DFT results

CoNi4Cu11 (P4/mmm) was studied in r2SCAN meta-GGA (remark: the magnetic order is undecided), where its magnetic moment equals 0.00 μ_B/atom.
CuGa₁₅As₁₅At (Cm) was studied in r2SCANh, where its magnetic moment equals 0.00 μ_B/atom.
Within r2SCAN+rVV10, K₂AgP (Cmcm) is found to have a magnetic moment of 0.00 μ_B/atom.
Within r2SCAN meta-GGA, Fe₂Au (P4/nmm) is found to have a magnetic moment of 1.93 μ_B/atom.
Y₇Mg₂₂ (R3m) was studied in r2SCAN meta-GGA, where its magnetic moment equals 0.00 μ_B/atom.
Within r2SCAN meta-GGA, ThCoC (P4₂/mmc) is found to have a magnetic moment of 0.00 μ_B/atom.
Ti₁₃Se₈S₁₈ (P3̄) was studied in r2SCAN+rVV10, where its magnetic moment equals 0.00 μ_B/atom.
Within DFT (PBEsol), Sc₄ZrN₅ (I4/mmm) is found to have a magnetic moment of 0.00 μ_B/atom.